Computed values

r2SCAN+D4 predicts that Bi5SbTe4S5 [Cm, monoclinic] (remark: doubtful) has a hole mass (harmonic mean over directions) of 1.210 m_e.

HLE17 gives TaNbO5 [Cm, monoclinic] a hole mass (harmonic mean over directions) of 1.412 m_e.